Computed values

crystal  case  method  remark  result
clean amorphous InGaZnO<sub>4</sub>  C atom (in C2H5O; bonded to 2 H, O and C) of reacted Si(OEt)4 (split into C6H15O3Si (on O and Zn) and C2H5O (on Zn)), surface concentration Γ = 0.86 nm⁻²  PBEsol ΔSCF on r²SCAN+rVV10 geometries  its lab check passed, but had no case like this; one small patch, and a learned potential made the glass; other products may be lower  C 1s XPS peak position on a binding-energy scale zeroed at the adsorbate-free surface's vacuum level and calibrated with one measured line 291.78 eV
gas-phase dissociation ZnMe2 → ZnMe + CH3  -  PBE0-D3(BJ)//ωB97X-D3(BJ)  not checked against measurements  bond dissociation energy at 0 K 3.05 eV